Simulation summary

Formula, Case, Theory, Remark, ¹⁷O quadrupole coupling constant (C_Q) [MHz]
amorphous InGaZnO4 (cooled at 270 K/ps), "O atom (bonded to 1 In, 2 Ga and 1 Zn at 1.92 to 2.15 Å), defect-free, quenched sample 4", HSE06 on r²SCAN geometries, such values missed their lab check; a learned potential made the glass, -1.29